First-principles data

crystal  space group  system  method  remark  result
trigonal Ga2AlAs3  P3m1  (11-20) face, 4.1 Å slab  GGA-PBE  -  calculated minimum direct energy gap 1.790 eV
SnSi3CGe3  Cm  -  r²SCAN  -  effective mass of electrons 0.25 m₀
tetragonal Sr2ZrTiO6  I4/m  (100) face, 5.7 Å slab  GGA-PBE  -  CBM depth below vacuum 1.84 eV
alpha-lanthanum dicarbide  -  (001) face, 6.5 Å slab  PET-OMAD-S (machine-learned potential)  -  surface energy 0.73 J m-2
monoclinic ZrTa5C6  C2/m  (100) face, 4.8 Å slab  GGA-PBE  -  surface energy 3.61 J m-2
cubic tin disulfide  Fd-3m  (001) face, 7.8 Å slab  PBE+D3  doubtful: it includes the strain energy of another functional's geometry  surface energy 0.45 J m-2
rhombohedral Zr3CN  R3c  neutral antisite C on the N sublattice (C_N), 30-atom cell, μ_i = μ_i(pure element)  r²SCAN  -  E_f 2.06 eV
monoclinic La2ScInO6  P21/c  -  MACE-MPA-0 (machine-learned potential)  -  lowest optical phonon frequency at Γ (imaginary shown as negative) 82.57 cm-1